formula & case & theory & remark & shortest Ge-Se distance (Ge with 5 neighbors) [Å] & longest Ge-Se distance (Ge with 5 neighbors) [Å] \\
\hline
single-layer GeSe with the SnS-type structure & at +2% strain along the armchair axis with the other axis held, uniform polarization reversal at fixed lattice, at the transition state & r2SCAN+rVV10 & not checked against measurements & 2.47 & 3.47 \\